First-principles data

Formula, System, Method, Result
[La(C3H2O4)(OH)(H2O)6](aq), "dodecahedral, singlet, ligand bound by 1 carboxyl O; ligand, in any protonation state: malonate", B3LYP-D4/C-PCM with 12 explicit outer waters, mean bond length from La to the ligand's carboxyl O 2.556 Å; mean bond length from La to hydroxide 2.460 Å; mean bond length from La to water 2.671 Å; number of hydrogen bonds donated to the outer waters 8; number of hydrogen bonds accepted from the outer waters 8
"AlN (10-10) slab with every top Al bonded to one NH2 and every top N to one H, after swapping 6.5 NH2/nm² for Br", 0.93 nm² cell, r²SCAN+rVV10, number of broken back bonds in the cell 0